Ag4SiP8 in I41/a was studied in DFT (r2SCAN), where its m* of holes parallel to the (001) plane equals 0.70 m_e and its m*h,∥c equals 1.1 m_e.